Simulation summary

Formula, Space group, Functional, Magnetic moment [Bohr magnetons per atom]
double perovskite barium magnesium tungstate, Fm-3m, r2SCAN+U, 0.00